* trigonal Cu2FeAlO4 [P-3m1, No. 164]: GGA-PBEsol energy of formation -1.58 eV per atom
* Ag4Bi3SbO4S4 [I4mm]: HSE (remark: doubtful: it includes the strain energy of another functional's geometry) energy of formation -0.60 eV per atom
* monoclinic MnTiVTe4 [Cm, No. 8]: N12 (remark: not the ground state; doubtful: it includes the strain energy of another functional's geometry) energy of formation -0.38 eV per atom
* Pt4FeZn3 [I4/mmm]: r²SCAN energy of formation -0.55 eV per atom
* tetragonal ScPt5As [P4/mmm, No. 123]: MACE-MPA-0 (machine-learned potential) energy of formation -0.75 eV per atom
* cubic LaZr [Pm-3m, No. 221]: vdW-DF3-opt2 energy of formation 0.27 eV per atom
* stannite Ag2ZnSiSe4 [I-42m]: optPBE-vdW energy of formation -0.34 eV per atom
* hexagonal Zr4MoN3 [P63/mmc, No. 194]: LAK (remark: doubtful: it includes the strain energy of another functional's geometry) energy of formation -1.26 eV per atom
* rhombohedral Pt2CuAl4 [R-3m, No. 166]: SCAN (remark: doubtful: it includes the strain energy of another functional's geometry) energy of formation -1.03 eV per atom
* ScTiZr6 [P-6m2]: DFT-LDA (remark: doubtful: it includes the strain energy of another functional's geometry) energy of formation 0.04 eV per atom
* monoclinic BaIn4Bi2 [C2/m, No. 12]: PET-OMAD-S (machine-learned potential) (remark: doubtful: it relaxed to a cell whose proportions differ from the given one's by over 8%) energy of formation -0.26 eV per atom
* monoclinic Sb2SSeTe [C2/m, No. 12]: PBEsol+D3(BJ) (remark: doubtful: it includes the strain energy of another functional's geometry) energy of formation -0.23 eV per atom
* monoclinic In2Al3AsSb4 [Cm, No. 8]: rSCAN (remark: doubtful: it includes the strain energy of another functional's geometry) energy of formation -0.30 eV per atom
* Cs3FeO4 [I4/mmm]: r²SCAN energy of formation -1.39 eV per atom
* monoclinic La3Ru2Pb3 [C2/m, No. 12]: MS-B86bl energy of formation -0.47 eV per atom
* tetragonal Cu2IrAl3 [P4/mmm, No. 123]: HSE (remark: doubtful: it includes the strain energy of another functional's geometry) energy of formation -0.52 eV per atom
* trigonal Mg2Zn4S5Te [P3, No. 143]: PET-OMAD-S (machine-learned potential) energy of formation -0.93 eV per atom
* rhombohedral Ti2Mo2C3 [R-3m, No. 166]: HSE (remark: doubtful: it includes the strain energy of another functional's geometry) energy of formation -0.37 eV per atom
* orthorhombic Hg2MgZnSe4 [Ama2, No. 40]: r²SCAN energy of formation -0.69 eV per atom
* tetragonal Sr3Hf2S7 [I4/mmm, No. 139]: PET-OMat-S (machine-learned potential) energy of formation -1.78 eV per atom
* orthorhombic Mg2Cd2SeTe3 [Amm2, No. 38]: GGA-PBEsol energy of formation -0.66 eV per atom
* orthorhombic NbFePd4 [Cmmm, No. 65]: GGA-PBEsol energy of formation -0.28 eV per atom
* tetragonal LaOs2Ga2C [P4/mmm, No. 123]: BLYP (remark: doubtful: it includes the strain energy of another functional's geometry) energy of formation -0.23 eV per atom
* monoclinic C14H4Se12 [P21, No. 4]: r2SCAN+D3(BJ) energy of formation 0.46 eV per atom